Within hybrid DFT (HSE06), RbKNaSb [F-43m] is found to have a calculated widest gap near the Fermi level of 1.357 eV and a calculated gap between filled and empty levels of 1.357 eV. Within r2SCAN+rVV10, the trigonal Mn2Ga2Si(10-10) surface [P-3m1] (film 10.4 angstroms in thickness) is found to have a calculated band gap of 0.00 eV. Within DFT (r2SCAN), Ga-site Pb (PbGa) (site 2 of 2) in tetragonal Rh4CuZnGa2 [P4/mmm] (site fraction 1/8) is found to have a density of states within about 0.4 eV of the Fermi level of 0.557 states/eV per atom. Within AM05, Ge-site Sb (SbGe) (site 2 of 3) in monoclinic ordered Sn0.4Ge0.6 [C2/m] (site fraction 1/18) is found to have a density of states within about 0.4 eV of the Fermi level of 0.193 states/eV per atom. the trigonal Ti3Pd4In2(10-10) surface [P-3m1] (film 3.8 angstroms in thickness) was studied in DFT (r2SCAN), where its surface energy equals 1.55 J/m2. Within DFT (r2SCAN), the trigonal Si4CGe3(11-20) surface [P3m1] (film 3.7 angstroms in thickness) is found to have a mean distance to the nearest neighbour of 2.139 Å, a distance between the film's outermost nuclei of 2.615 Å and a shortest distance between two atoms of 1.811 Å. TiTaW4 [Cmmm] was studied in hybrid DFT (HSE06), where its calculated band gap equals 0.00 eV. B substituting for Ga (site 2 of 2) in Ga3AlP2Sb2 [Cmm2] (1 in 12) was studied in DFT (PBEsol), where its substitution energy equals 1.36 eV.